We ran r²SCAN on Ag$_{16}$Ca$_{6}$N (110) in Im$\bar{3}$m (terminated by half a plane of Ag over 4 Ag) and found that its change in distance of the outermost Ag atoms from the slab midplane on relaxation is -0.28 Å.
When TaNS (0001) in R$\bar{3}$m (terminated by S over Ta) is calculated with r2SCAN+rVV10, the change in distance of the outermost S atoms from the slab midplane on relaxation is 0.01 Å.
We ran r2SCAN+rVV10 on HfCu$_{2}$Ba$_{2}$Se$_{5}$ (31$\bar{1}$) in C2/m (terminated by Cu over Ba) and found that its change in distance of the outermost Cu atoms from the slab midplane on relaxation is -0.68 Å.
When Sr$_{5}$Ge$_{2}$N$_{6}$ (001) in C2/c (terminated by Sr over N) is calculated with r²SCAN, the change in distance of the outermost Sr atoms from the slab midplane on relaxation is -0.24 Å.
We ran r²SCAN on the (100) surface of Ba3ZnAl4 in Pmmn (ending in Al over Ba3ZnAl2) and found that its change in distance of the outermost Al atoms from the slab midplane on relaxation is -0.34 Å.
When C15 Fe$_{2}$Zr (110) in Fd$\bar{3}$m (terminated by half a plane of Fe over ZrFe) is calculated with r²SCAN, the change in distance of the outermost Fe atoms from the slab midplane on relaxation is -0.14 Å.
When the (100) surface of Y5Pd4Si6 in Immm (ending in Y5Pd4Si6 over Y5Pd4Si6) is calculated with r²SCAN, the change in distance of the outermost Pd atoms from the slab midplane on relaxation is -0.21 Å and the change in distance of the outermost Si atoms from the slab midplane on relaxation is 0.03 Å.
We ran r²SCAN on the (100) surface of Cs2SrV4O12 in P4/mmm (ending in half a plane of CsSr over 4 O) and found that its change in distance of the outermost Sr atoms from the slab midplane on relaxation is -0.42 Å and its change in distance of the outermost Cs atoms from the slab midplane on relaxation is -0.47 Å.